Q: What does vdW-DF3-opt2 give for Mo5Ta [Cmmm]?
A: The V/N is 16 Å³ per atom.